Calculations on the reaction Hf(NEtMe)4 → C12H31HfN4* + H* (by C-H scission; Hf(NEtMe)4 = tetrakis(ethylmethylamido)hafnium) on bare molybdenum(110) (cell footprint 1.12 nm²) with r2SCAN+rVV10 (remark: crowded by its periodic images) yield a QTAIM charge of the reacting Mo atom at the transition state of 0.19 e, a QTAIM charge of the reacting C atom at the transition state of 0.18 e and a QTAIM charge of the reacting H atom at the transition state of -0.20 e.